First-principles data

Ge$_3$Sb$_2$Se$_6$ [R3m] / rVV10 / electronic density of states near the Fermi level (within about 0.4 eV) 0.184 states/eV per atom
AlZr$_3$Ti$_2$ [R32] / PBEsol / electronic density of states near the Fermi level (within about 0.4 eV) 1.199 states/eV per atom
ordered WGe$_{0.5}$Si$_{1.5}$ [Fdd2], point defect Sn$_{Si}$ (next to 3 Ge, 2 Si and 5 W), 1 in every 12 substituted / PBE / electronic density of states near the Fermi level (within about 0.4 eV) 0.171 states/eV per atom
ordered Zr$_{0.5}$Ti$_{0.5}$Si$_2$ [F222], point defect Ti$_{Zr}^{×}$, periodic cell with 36 atoms / PBE / electronic density of states near the Fermi level (within about 0.4 eV) 0.368 states/eV per atom